orthorhombic CoRuSi (space group Pnma); DFT-r2SCAN; shear modulus μ 69.7 GPa; E 190 GPa; Poisson ratio 0.36; theoretical density 8.70 g/cm^3; hydrostatic bulk modulus 229 GPa; universal elastic anisotropy index 3.1
Cu2ZnSnSe2S2 (space group Fmm2); DFT-r2SCAN; shear modulus μ 29.0 GPa; E 76.6 GPa; Poisson ratio 0.32; theoretical density 5.17 g/cm^3; hydrostatic bulk modulus 70.3 GPa; universal elastic anisotropy index 0.90
tetragonal La2MgGeN (space group P4/mmm); DFT-r2SCAN; shear modulus μ 49.1 GPa; E 122 GPa; Poisson ratio 0.24; theoretical density 5.77 g/cm^3; hydrostatic bulk modulus 78.6 GPa; universal elastic anisotropy index 0.39
Sc2ZrAl2 (space group Cmcm); DFT-r2SCAN; shear modulus μ 51.8 GPa; E 129 GPa; Poisson ratio 0.25; theoretical density 3.86 g/cm^3; hydrostatic bulk modulus 85.1 GPa; universal elastic anisotropy index 1.7
tetragonal Pt2Ge (space group I4/mmm); DFT-r2SCAN; shear modulus μ 56.7 GPa; E 155 GPa; Poisson ratio 0.37; theoretical density 15.4 g/cm^3; hydrostatic bulk modulus 195 GPa; universal elastic anisotropy index 1.5
trigonal Sc2MnRh3 (space group P-3m1); DFT-r2SCAN; shear modulus μ 71.1 GPa; E 185 GPa; Poisson ratio 0.30; theoretical density 8.03 g/cm^3; hydrostatic bulk modulus 157 GPa; universal elastic anisotropy index 0.01
orthorhombic AlCrSe3 (space group Cmc21); r2SCAN+rVV10; shear modulus μ 21.5 GPa; E 54.8 GPa; Poisson ratio 0.27; theoretical density 4.68 g/cm^3; hydrostatic bulk modulus 34.1 GPa; universal elastic anisotropy index 3.9
SrCa2LaIn4 (space group R-3m); DFT-r2SCAN; shear modulus μ 20.6 GPa; E 52.7 GPa; Poisson ratio 0.28; theoretical density 5.25 g/cm^3; hydrostatic bulk modulus 39.3 GPa; universal elastic anisotropy index 3.0
η-Ti4Zn2N; DFT-r2SCAN; shear modulus μ 71.6 GPa; E 186 GPa; Poisson ratio 0.30; theoretical density 5.79 g/cm^3; hydrostatic bulk modulus 156 GPa; universal elastic anisotropy index 0.14
hexagonal Na2LiSb (space group P63/mmc); r2SCAN+rVV10; shear modulus μ 19.4 GPa; E 46.0 GPa; Poisson ratio 0.19; theoretical density 2.85 g/cm^3; hydrostatic bulk modulus 24.6 GPa; universal elastic anisotropy index 0.29
V8Al4C3N (space group P-3m1); DFT-r2SCAN; shear modulus μ 138 GPa; E 332 GPa; Poisson ratio 0.20; theoretical density 5.00 g/cm^3; hydrostatic bulk modulus 187 GPa; universal elastic anisotropy index 0.10
rhombohedral Sc4PtCu3 (space group R-3m); DFT-r2SCAN; shear modulus μ 44.2 GPa; E 117 GPa; Poisson ratio 0.32; theoretical density 6.86 g/cm^3; hydrostatic bulk modulus 108 GPa; universal elastic anisotropy index 0.16
triclinic Zn7(SO4)2(OH)10 (space group P-1); DFT-r2SCAN; shear modulus μ 25.4 GPa; E 67.4 GPa; Poisson ratio 0.33; theoretical density 3.80 g/cm^3; hydrostatic bulk modulus 63.5 GPa; universal elastic anisotropy index 1.1
tetragonal RuAl3 (space group P42/mnm); DFT-r2SCAN; shear modulus μ 73.2 GPa; E 183 GPa; Poisson ratio 0.25; theoretical density 4.38 g/cm^3; hydrostatic bulk modulus 120 GPa; universal elastic anisotropy index 0.96
monoclinic Ba2SnSbAs (space group P21/m); r2SCAN+rVV10; shear modulus μ 7.0 GPa; E 19.5 GPa; Poisson ratio 0.39; theoretical density 5.11 g/cm^3; hydrostatic bulk modulus 29.5 GPa; universal elastic anisotropy index 4.8
tetragonal Rh2GaSi (space group P4/mmm); DFT-r2SCAN; shear modulus μ 45.5 GPa; E 127 GPa; Poisson ratio 0.40; theoretical density 9.49 g/cm^3; hydrostatic bulk modulus 208 GPa; universal elastic anisotropy index 4.7